formula  space group  case  method  result
VAl3O6  R-3  -  GGA-PBEsol  ρ_calc 4.255 g/cm3; mean nearest-neighbor separation 1.869 Å; unit cell dimension a 4.805 Å; cell parameter along the c axis 26.69 Å; average distance from V to its 6 nearest neighbors 2.006 Å
ordered HgSe0.8Te0.2  I-4m2  -  HSE  calculated band-gap energy 0.00 eV
B4N2AsP  P1  C substituting for N (site 1 of 2), 25% C  revPBE+D3(BJ)  density of states N(E) averaged over approximately E_F ± 0.4 eV 0.071 states/eV per atom
W2MoNbSe8  Pmm2  -  r²SCAN  density of states N(E) averaged over approximately E_F ± 0.4 eV 0.305 states/eV per atom